Simulation summary

FeVMoO7 [P2/m]; GGA-PBE; heat of formation -1.86 eV atom⁻¹
cubic SrTiO3, spin-paired calculation; GGA-PBE; heat of formation -3.14 eV atom⁻¹ [expt.: SrTiO3 (cubic, Pm-3m): formation enthalpy -1670.7 kJ/mol (298 K)]